First-principles data

## Sc3Zn2In4 in C2/m, monoclinic
r2SCAN results
absorption of a small sphere in water (400 to 700 nm): 13 μm²/μm³
absorption of a small sphere in water (700 to 1350 nm): 5.5 μm²/μm³